DFT results

We ran r²SCAN+rVV10 on the (110) surface of Mg2CdO3 [I4/mmm] and found that its valence band maximum below the vacuum level is 4.63 eV.

We ran r2SCAN on rhombohedral SrGa2Sb2O7(0001) [R32, #155] and found that its valence band maximum below the vacuum level is 5.99 eV.

We ran r2SCAN on the (110) surface of TaNbO2N2 [C2/m] and found that its valence band maximum below the vacuum level is 6.74 eV.

We ran r2SCAN on scheelite zirconium germanate(001) and found that its valence band maximum below the vacuum level is 7.82 eV.

When stannite-type CFTSe(001) is calculated with r2SCAN, the valence band maximum below the vacuum level is 5.04 eV.

When orthorhombic Sr2OSe(001) [Pmmn, #59] is calculated with r2SCAN, the valence band maximum below the vacuum level is 4.27 eV.

We ran r²SCAN+rVV10 on layered monoclinic germanium disulfide(001) and found that its valence band maximum below the vacuum level is 6.74 eV.

We ran r2SCAN on the (111) surface of YSc3O6 [Ia-3] and found that its valence band maximum below the vacuum level is 6.07 eV.

When the (010) surface of CoAsS [Pca21] (no spin) is calculated with r²SCAN+rVV10, the valence band maximum below the vacuum level is 5.59 eV.

When orthorhombic LaSeI(001) [Pmmn, #59] is calculated with r2SCAN, the valence band maximum below the vacuum level is 6.74 eV.

When the (11-20) surface of MgHgSeS [P3m1] is calculated with r²SCAN+rVV10, the valence band maximum below the vacuum level is 5.73 eV.

We ran r2SCAN on cubic Sr2AuSb(111) [Fm-3m, #225] and found that its valence band maximum below the vacuum level is 3.00 eV.

We ran r2SCAN on the (100) surface of CaSnN2 [Pna21] and found that its valence band maximum below the vacuum level is 3.88 eV.

When trigonal MgGeTeO6(0001) [P-31c, #163] is calculated with r2SCAN, the valence band maximum below the vacuum level is 7.00 eV.

When the (100) surface of perovskite BaZrS3 [Pnma] is calculated with r²SCAN+rVV10, the valence band maximum below the vacuum level is 6.18 eV.

When the (11-20) surface of CdAlSbS [R3m] is calculated with r²SCAN+rVV10, the valence band maximum below the vacuum level is 5.29 eV.

We ran r2SCAN on the (0001) surface of LaGaTe2 [R-3m] and found that its valence band maximum below the vacuum level is 4.62 eV.

We ran r²SCAN+rVV10 on rhombohedral RbBiS2(10-14) [R-3m, #166] and found that its valence band maximum below the vacuum level is 4.56 eV.

We ran r2SCAN on orthorhombic YAlGeO5(201) [Pbam, #55] and found that its valence band maximum below the vacuum level is 6.97 eV.

We ran r²SCAN+rVV10 on the (010) surface of P2Se3 [P21/c] and found that its valence band maximum below the vacuum level is 5.65 eV.

We ran r²SCAN+rVV10 on monoclinic Rb2OsO2F4(001) [C2/m, #12] and found that its valence band maximum below the vacuum level is 5.11 eV.

We ran r2SCAN on tetragonal LuCu2O4(211) [I41/a, #88] and found that its valence band maximum below the vacuum level is 4.94 eV.

We ran r²SCAN+rVV10 on the (001) surface plane of kusachiite (copper bismuth oxide) and found that its valence band maximum below the vacuum level is 4.91 eV.

We ran r²SCAN+rVV10 on the (010) surface plane of orthorhombic RuC4O4 (ruthenium tetracarbonyl) [Ibam, #72] and found that its valence band maximum below the vacuum level is 5.74 eV.